PBEsol gives CoFeNi<sub>2</sub> (space group No. 216) a density of states within about 0.2 eV of the Fermi level of 1.094 states/eV per atom, a mean Fermi velocity of 2.284 10⁵ m/s, a spin polarisation near the Fermi level of -65.67 % and a largest spin moment on one atom of 2.632 μB.